Simulation summary

- triclinic Ni5Pt6 (P1, no. 1): r2SCAN shear modulus 80 GPa, Young's modulus 215 GPa
- GaGe14Sb (F-43m): r2SCAN formation energy 0.02 eV per atom